Simulation summary

- amorphous InGaZnO4 (cooled at 3 K/ps), Zn atom (neighbours O at 1.92, 1.99, 2.01 and 2.25 Å; nearest metal Zn at 3.04 Å; 3.04 Å from the defect) at an O vacancy (charge +2; the missing O was bonded to 1 In, 1 Ga and 2 Zn; nearest metals Zn at 1.8 Å, Zn at 1.8 Å, Ga at 2.7 Å, In at 3.0 Å and Zn at 3.0 Å): LAK on r2SCAN geometries (remark: such values missed their lab check; a learned potential made the glass; includes a lasting rearrangement of the glass) quadrupole coupling C_Q of ⁶⁷Zn 31.0 MHz, field-gradient asymmetry η 0.72